Within HSE06, SrLaCo2N2 (P-4m2) (on the lattice of SrLaRh2N2) (remark: without LO-TO splitting) is found to have a highest optical phonon frequency at Γ of 538 1/cm.